Within r²SCAN, SnSiGe2 (P3m1) (at 4.5 GPa) is found to have a density of states within about 0.2 eV of the Fermi energy of 0.061 states/eV per atom.

Within WC, MgScCuZn (F-43m) is found to have a density of states within about 0.2 eV of the Fermi energy of 0.546 states/eV per atom and an average Fermi velocity of 5.242 10⁵ m/s.

Within r²SCAN, BaPdSn2 (R-3m) is found to have a density of states within about 0.2 eV of the Fermi energy of 0.354 states/eV per atom, an average Fermi velocity of 6.538 10⁵ m/s, an intraband plasma frequency ω_p (isotropic average) of 3.990 eV, an ab-plane unscreened plasma frequency of 4.467 eV, a Drude ħω_p (c-axis component) of 2.803 eV and a ρ_0λ averaged over transport directions of 22.54 10⁻¹⁶ Ω m².

Tl4AsBi3 (P-43m) was studied in OFR2, where its density of states within about 0.2 eV of the Fermi energy equals 0.219 states/eV per atom.

HfIn2Zn (I-4m2) was studied in HISS, where its density of states within about 0.2 eV of the Fermi energy equals 0.494 states/eV per atom, its average Fermi velocity equals 6.901 10⁵ m/s, its modulus of rigidity (Hill average) equals 52.30 GPa, its modulus of elasticity (Hill average) equals 131.8 GPa, its elastic tensor component C11 equals 146.0 GPa and its elastic tensor component C12 equals 88.20 GPa.

Mg2NiAg (Fm-3m) (on the lattice of Mg2PtAg) was studied in GGA-PBEsol, where its density of states within about 0.2 eV of the Fermi energy equals 0.446 states/eV per atom, its average Fermi velocity equals 7.742 10⁵ m/s and its highest spin moment of any atom equals 0.000 Bohr magnetons.

ZrAgCd2 (P4/mmm) (on the lattice of ZrAgIn2) was studied in TM, where its density of states within about 0.2 eV of the Fermi energy equals 1.006 states/eV per atom and its average Fermi velocity equals 3.468 10⁵ m/s.

Within DFT-LDA, Ti4TaV3Mn2 (Amm2) (+1% uniaxial strain along [100]) is found to have a density of states within about 0.2 eV of the Fermi energy of 1.454 states/eV per atom.

Within OFR2, TaNbZnNi (P4mm) is found to have a density of states within about 0.2 eV of the Fermi energy of 0.829 states/eV per atom and an average Fermi velocity of 3.360 10⁵ m/s.

Within HISS, AgInSn (P63mc) is found to have a density of states within about 0.2 eV of the Fermi energy of 0.398 states/eV per atom.

Within GGA-PBEsol, InGa3PSb3 (P3m1) (-3% uniaxial strain along [1-100], other dimensions held) is found to have a density of states within about 0.2 eV of the Fermi energy of 0.098 states/eV per atom, an E_strained − E_unstrained of 7.093 meV atom⁻¹ and an axial stress under uniaxial loading (tensile positive) of -2.771 GPa.

Within HSE, IrCu3 (Pmmm) (on the lattice of IrRh3) is found to have a density of states within about 0.2 eV of the Fermi energy of 0.535 states/eV per atom and an average Fermi velocity of 5.434 10⁵ m/s.

Within OFR2, LiMgLaPd2 (I-4m2) (+0.8% uniaxial strain along [100]) is found to have a density of states within about 0.2 eV of the Fermi energy of 0.480 states/eV per atom, an E_strained − E_unstrained of 0.117 meV atom⁻¹ and an axial stress under uniaxial loading (tensile positive) of 0.458 GPa.

Within HSE, MnSi2 (P4/mmm) is found to have a density of states within about 0.2 eV of the Fermi energy of 0.128 states/eV per atom, a spin polarization near the Fermi level of -66.54 %, a modulus of rigidity (Hill average) of 89.30 GPa, a modulus of elasticity (Hill average) of 231.5 GPa, an elastic tensor component C11 of 271.2 GPa and an elastic tensor component C12 of 176.4 GPa.

Within DFT-LDA, Al4PtNi (Cmmm) is found to have a density of states within about 0.2 eV of the Fermi energy of 0.374 states/eV per atom.

InBPAs (Pmm2) was studied in revTPSS, where its density of states within about 0.2 eV of the Fermi energy equals 0.202 states/eV per atom.

Within PBEsol+SOC, TiAuCl6 (P-1) is found to have a density of states within about 0.2 eV of the Fermi energy of 0.499 states/eV per atom, a highest spin moment of any atom of 0.163 Bohr magnetons and a maximum absolute site-resolved orbital moment m_orb of 0.097 Bohr magnetons.

Co4Al3Ge (P4/mmm) (-3% biaxial strain in the (001) plane) was studied in HISS (remark: doubtful: the cells may be in different spin or electronic states, so their differences needn't come from the stated change), where its density of states within about 0.2 eV of the Fermi energy equals 0.142 states/eV per atom, its spin polarization near the Fermi level equals 13.88 %, its highest spin moment of any atom equals 0.990 Bohr magnetons and its E_strained − E_unstrained equals 0.245 meV atom⁻¹.

Within r²SCAN, BaCaPd2Al4 (Amm2) is found to have a density of states within about 0.2 eV of the Fermi energy of 0.366 states/eV per atom.

BaAu2Ga2 (I4/mmm) (+2.25% uniaxial strain along [001]) was studied in HSE12, where its density of states within about 0.2 eV of the Fermi energy equals 0.428 states/eV per atom, its E_strained − E_unstrained equals 1.320 meV atom⁻¹ and its axial stress under uniaxial loading (tensile positive) equals 0.763 GPa.

Within rev-vdW-DF2, FeSi2 (P4/mmm) (-2.4% biaxial strain in the (001) plane, other dimensions held) is found to have a density of states within about 0.2 eV of the Fermi energy of 0.370 states/eV per atom, an average Fermi velocity of 2.744 10⁵ m/s, an E_strained − E_unstrained of 19.78 meV atom⁻¹ and a ⟨σ_∥⟩ (tension positive) of -11.21 GPa.

Zr5TiSi4 (P4/m) was studied in r²SCAN, where its density of states within about 0.2 eV of the Fermi energy equals 0.792 states/eV per atom.

TiCu2Al (Fm-3m) (+2% biaxial strain in the (110) plane) was studied in r2SCAN-L, where its density of states within about 0.2 eV of the Fermi energy equals 0.440 states/eV per atom, its average Fermi velocity equals 4.803 10⁵ m/s, its E_strained − E_unstrained equals 8.464 meV atom⁻¹ and its ⟨σ_∥⟩ (tension positive) equals 5.093 GPa.

Within SG4, Zr3TiBi2P2 (P3m1) is found to have a density of states within about 0.2 eV of the Fermi energy of 0.326 states/eV per atom.